Calculated properties

CoLaSn5 (P4/mmm, No. 123)
functional: HSE06
lowest zone-center optical phonon frequency (negative if imaginary): -37.82 cm-1

Cu2HgS2SeSiTe (Cm, No. 8), uniaxial strain ∥ [100]: -0.5%
functional: HSE06
lowest zone-center optical phonon frequency (negative if imaginary): 21.69 cm-1

ordered GaP0.25Sb0.75 (Cm, No. 8)
functional: CHGNet 0.3.0 (machine-learned potential)
lowest zone-center optical phonon frequency (negative if imaginary): 37.07 cm-1

AgPt8 (I4/mmm, No. 139), at the lattice parameters of Pt8Cu
functional: PET-OMat-S (machine-learned potential)
lowest zone-center optical phonon frequency (negative if imaginary): 94.80 cm-1

F7LuNaY (Amm2, No. 38)
functional: PET-MAD-S 1.6+D3(BJ) (machine-learned potential)
lowest zone-center optical phonon frequency (negative if imaginary): -101.2 cm-1

Mg4PbSeTe4 (I4/mmm, No. 139)
functional: PET-MAD-S 1.6 (machine-learned potential)
lowest zone-center optical phonon frequency (negative if imaginary): 33.75 cm-1

wurtzite TeZn
functional: r2SCAN
lowest zone-center optical phonon frequency (negative if imaginary): 42.69 cm-1

Ga7PSb6 (I-4m2, No. 119)
functional: PBEsol
lowest zone-center optical phonon frequency (negative if imaginary): 36.67 cm-1